Computed values

When palladium at the copper position (Pd_Cu) in Co4NiCu (P-6) (substituted fraction x = 1/6) is calculated with vdW-DF2 (remark: doubtful: it includes the strain energy of another functional's geometry), the substitution energy is 0.0 eV. We ran HSE06 on a (010)-oriented surface of HfTi2SiO8 (Cmm2) (film 9.7 angstroms in thickness) and found that its ionization energy is 8.0 eV. We ran B1WC on a neutral hydrogen vacancy defect (Vac_H) in RbHS (P21/m) (supercell of 36 atoms) (remark: doubtful: differences from other cells or methods may come from unequal k-meshes, smearings or other settings) and found that its largest spin moment on one atom is 0.502 μB. When a neutral copper vacancy defect (Vac_Cu) (next to 4 Au and 8 Cu) in AuCu4 (Immm) (35-atom simulation cell, Cu-rich chemical potentials) is calculated with BEEF-vdW (remark: doubtful: it includes the strain energy of another functional's geometry), the formation energy is 0.4 eV.